Simulation summary

1. adsorbate-free Mo (110) facet, surface Mo atom (bonded to 10 Mo, and to N of the adsorbate; 0.2 Å above the adsorbate-free surface's top heavy atom; one of 4 alike) beside the adsorbed product of the step Ta(NMe2)5 → Ta(NMe2)4* + NMe2*, surface coverage 0.89 nm⁻²: r2SCAN+rVV10 (remark: the product may have lower forms) shortest Mo–Mo bond 2.71 angstrom, Mo-Mo bond length (max) 3.21 angstrom, substrate–adsorbate bond distance d(Mo–N) 2.31 angstrom